cobalt copper antimonide CoCuSb2 (space group P-3m1) by DFT-r2SCAN → density of states at the Fermi energy including spin-orbit interaction 0.64 per eV per atom
Nb4SnC2As (space group P-6m2) by DFT-r2SCAN → density of states at the Fermi energy including spin-orbit interaction 0.46 per eV per atom
Ni8RhPt2 intermetallic (space group C2/m) by DFT-r2SCAN → density of states at the Fermi energy including spin-orbit interaction 1.11 per eV per atom, E_coh with spin-orbit coupling 4.78 eV/atom
hafnium zirconium niobium nitride HfZr2NbN4 (space group P2/m) by DFT-r2SCAN → density of states at the Fermi energy including spin-orbit interaction 0.37 per eV per atom, E_coh with spin-orbit coupling 7.07 eV/atom
cobalt platinum germanide CoPt2Ge4 (space group C2/m) by DFT-r2SCAN → density of states at the Fermi energy including spin-orbit interaction 0.23 per eV per atom
V2Rh5Pt (space group Amm2) by DFT-r2SCAN → density of states at the Fermi energy including spin-orbit interaction 0.59 per eV per atom, E_coh with spin-orbit coupling 5.54 eV/atom
TiTa2Pt intermetallic (space group Ama2) by DFT-r2SCAN → density of states at the Fermi energy including spin-orbit interaction 0.46 per eV per atom, E_coh with spin-orbit coupling 6.80 eV/atom
Pt2AgIn4 intermetallic (space group R-3m) by DFT-r2SCAN → density of states at the Fermi energy including spin-orbit interaction 0.39 per eV per atom
Ti3AuO (space group Cmcm) by DFT-r2SCAN → density of states at the Fermi energy including spin-orbit interaction 0.64 per eV per atom
Cu2SnGeAs4 (space group I-4) by DFT-r2SCAN → density of states at the Fermi energy including spin-orbit interaction 0.53 per eV per atom
HfCo4Ir intermetallic (space group F-43m) by DFT-r2SCAN → density of states at the Fermi energy including spin-orbit interaction 0.81 per eV per atom, E_coh with spin-orbit coupling 5.44 eV/atom
CaPd8Pt4 intermetallic (space group I4/mmm) by DFT-r2SCAN → density of states at the Fermi energy including spin-orbit interaction 1.03 per eV per atom
BaPd4Pt (space group Cmmm) by DFT-r2SCAN → density of states at the Fermi energy including spin-orbit interaction 0.86 per eV per atom
magnesium zirconium antimonide MgZrSb2 (space group Imm2) by r2SCAN+rVV10 → density of states at the Fermi energy including spin-orbit interaction 0.21 per eV per atom
RhPt5Zn6 (space group P2/m) by DFT-r2SCAN → density of states at the Fermi energy including spin-orbit interaction 0.25 per eV per atom, E_coh with spin-orbit coupling 3.89 eV/atom
La6NiBi2 intermetallic (space group P-62m) by r2SCAN+rVV10 → density of states at the Fermi energy including spin-orbit interaction 0.80 per eV per atom